{"formula": "Ge5Te4Se", "sg": "C2/m", "case": "(31-2) surface, ending in Ge5Te4Se over Ge5Te4Se", "xc": "r2SCAN+rVV10", "tensile surface stress averaged over directions [N/m]": -1.0}
{"formula": "Nb2O5", "sg": "C2, monoclinic", "case": "(0 0 1) slab, O-terminated, with Nb beneath", "xc": "r²SCAN", "tensile surface stress averaged over directions [N/m]": 1.6}
{"formula": "LuWO4Cl", "sg": "P-1, triclinic", "case": "(1 1 1) slab, LuO-terminated, with OCl beneath", "xc": "r²SCAN", "tensile surface stress averaged over directions [N/m]": -0.1}
{"formula": "CrO2F2", "sg": "P21/c, monoclinic", "case": "(1 0 0) slab, F-terminated, with F and Cr beneath", "xc": "r2SCAN+rVV10", "tensile surface stress averaged over directions [N/m]": 0.3}
{"formula": "Cs", "sg": "Im-3m", "case": "(100) surface, ending in half a plane of Cs over Cs", "xc": "r²SCAN", "tensile surface stress averaged over directions [N/m]": 0.1}
{"formula": "Sm5Ir2", "sg": "C2/c, monoclinic", "case": "(1 0 0) slab, Sm-terminated, with Ir beneath", "xc": "r²SCAN", "tensile surface stress averaged over directions [N/m]": 0.7}
{"formula": "tetragonal Sr3Ru2O7", "case": "(1 0 1) slab, terminated by a half layer of Sr, with O, Sr and O beneath", "xc": "r²SCAN", "tensile surface stress averaged over directions [N/m]": 1.5}
{"formula": "IrAl4Ge", "sg": "I41/amd", "case": "(001) surface, ending in half a plane of IrGe over 4 Al", "xc": "r²SCAN", "tensile surface stress averaged over directions [N/m]": 0.2}
{"formula": "α-La2S3", "case": "(1 0 1) slab, terminated by La (out of LaS), with S (out of LaS) and S beneath", "xc": "r2SCAN+rVV10", "tensile surface stress averaged over directions [N/m]": 0.0}
{"formula": "TbAu2Si2", "sg": "I4/mmm, tetragonal", "case": "(1 0 1) slab, terminated by a half layer of Tb, with Au beneath", "xc": "r²SCAN", "tensile surface stress averaged over directions [N/m]": 0.6}
{"formula": "NdPt2B", "sg": "P6222, hexagonal", "case": "(10-10) slab, terminated by a half layer of NdB, with 2 Pt beneath", "xc": "r²SCAN", "tensile surface stress averaged over directions [N/m]": 1.1}
{"formula": "LaAu2Si2", "sg": "I4/mmm, tetragonal", "case": "(1 0 1) slab, terminated by a half layer of La, with Au beneath", "xc": "r²SCAN", "tensile surface stress averaged over directions [N/m]": 1.6}
{"formula": "VOs", "sg": "Pm-3m, cubic", "case": "(1 1 0) slab, VOs-terminated, with VOs beneath", "xc": "r²SCAN", "tensile surface stress averaged over directions [N/m]": 5.2}
{"formula": "rock-salt TiN", "sg": "Fm-3m, cubic", "case": "(1 1 1) slab, terminated by a half layer of Ti, with N beneath", "xc": "r²SCAN", "tensile surface stress averaged over directions [N/m]": -0.1}
{"formula": "PuPd2Si2", "sg": "I4/mmm, tetragonal", "case": "(1 0 3) slab, Pd-terminated, with Si beneath", "xc": "r²SCAN", "tensile surface stress averaged over directions [N/m]": 0.8}
{"formula": "NaNdSe2", "sg": "R-3m", "case": "(0001) surface, ending in half a plane of Na over Se", "xc": "r2SCAN+rVV10", "remark": "4f levels left out", "tensile surface stress averaged over directions [N/m]": -0.4}
{"formula": "CaPtSi", "sg": "Pnma", "case": "(100) surface, ending in Ca over Si", "xc": "r²SCAN", "tensile surface stress averaged over directions [N/m]": 2.1}
{"formula": "Sr2CaAg2Al7", "sg": "R-3m, rhombohedral", "case": "(01-12) slab, AgAl2-terminated, with Sr beneath", "xc": "r²SCAN", "tensile surface stress averaged over directions [N/m]": 1.2}
{"formula": "La6AsTe3S2", "sg": "C2/m, monoclinic", "case": "(1 0 -1) slab, terminated by 3 La, with AsTe3S2 beneath", "xc": "r2SCAN+rVV10", "tensile surface stress averaged over directions [N/m]": 1.1}
{"formula": "beta-SbO2", "sg": "C2/c", "case": "(111) surface, ending in O over O, O and SbO", "xc": "r²SCAN", "tensile surface stress averaged over directions [N/m]": -0.4}
{"formula": "CaPdBN", "sg": "P4/nmm", "case": "(101) surface, ending in Ca over Pd", "xc": "r²SCAN", "tensile surface stress averaged over directions [N/m]": 1.3}
{"formula": "La2W2Si2C", "sg": "C2/m, monoclinic", "case": "(0 0 1) slab, LaSi-terminated, with W beneath", "xc": "r²SCAN", "tensile surface stress averaged over directions [N/m]": 1.7}
{"formula": "Sr6GaN5", "sg": "P63/mcm, hexagonal", "case": "(10-12) slab, Sr-terminated, with N beneath", "xc": "r²SCAN", "tensile surface stress averaged over directions [N/m]": 0.7}
{"formula": "AgRuO4", "sg": "I41/a", "case": "(101) surface, ending in O over O, Ru, O, O and Ag", "xc": "r²SCAN", "tensile surface stress averaged over directions [N/m]": -0.2}